Calculated properties

low quartz (silicon(IV) oxide), B_Si-V_O, charge +1, atom: O with 1 B at 1.35 Å and 1 Si at 1.60 Å, 1.4 Å from the defect
functional: HSE06 ΔSCF on r2SCAN geometries
remark: such values missed their lab check; an unsure alignment
O 1s core-electron binding energy shift (ΔCEBE) relative to the pristine lattice: 0.69 eV

gaseous VOCl3, name: trichlorooxovanadium
functional: ωB97M-V//ωB97X-D3(BJ)
Cl 3p AO contribution to the ionized MO (vertical ionization): 100 %
root-mean-square radius of the orbital emptied on vertical ionisation: 2.3 Å

MgCl2(10-14), ligand transfer Cl* + HCOOH → HCOO* + HCl, which hands HCOO to a top Mg atom (originally bonded to 5 Cl), in-plane supercell area: 1.56 nm2
functional: r2SCAN+rVV10
Bader charge of the reacting Mg atom at the transition state: 1.75 e
Bader charge of the reacting Cl atom at the transition state: -0.41 e
Bader charge of the reacting H atom at the transition state: 0.37 e

fully H-covered Si(110) (one terminal H per top Si), Hf atom (in Cl3Hf; bonded to 3 Cl, and to Si of the surface) of the adsorbed product of the step Si-H* + HfCl4 → Si-HfCl3* + HCl, surface coverage 0.80 nm⁻²
functional: r2SCAN+rVV10
remark: the product may have lower forms
d_min(Hf–Cl): 2.30 Å
Hf-Cl bond length (max): 2.31 Å
adsorbate–surface Hf–Si bond length: 2.67 Å
z coordinate relative to the highest non-hydrogen atom of the slab without adsorbate: 2.7 Å

interstitial H in amorphous In-Ga-Zn oxide (In:Ga:Zn = 2:1:1), 171-atom sample no. 6, Fermi level at the conduction band minimum, against ½H2
functional: DD-PBE0
remark: a learned potential made the glass; the activation energy is too high, to judge by measurements
E_f + Em (lowest formation energy, long-range migration barrier), q = +1: 0.46 eV

monoclinic (P21/c) Hf0.5Zr0.5O2 with N on 1.56% of the anion sites and F on 1.56% of the anion sites, no applied stress, one SQS realization with cell contents Hf16Zr16O62NF
functional: GGA-PBEsol
remark: not checked against measurements
shortest pseudocubic lattice parameter: 5.123 Å
intermediate pseudocubic lattice parameter: 5.189 Å
max(apc, bpc, cpc): 5.294 Å

wurtzite AlN with 16.7% Sc on the cation sublattice, no applied stress, one SQS realization with cell contents Al40Sc8N48
functional: HSE
a-axis lattice constant: 3.182 Å
c-axis lattice parameter: 4.993 Å

freestanding (111)-oriented HfO2 thin film 5 cation layers thick, cut from the ferroelectric orthorhombic Pca2_1 phase, c as the polar axis, uptake of 3 H2O per surface in a 45 Å² cell
functional: r2SCAN+rVV10
remark: not checked against measurements; sensitive to the arrangement of H
ΔE_vac (P+ surface minus P− surface): -2.10 eV
ΔIP vs. bare film (bulk VBM reference, mean of both surfaces): -0.84 eV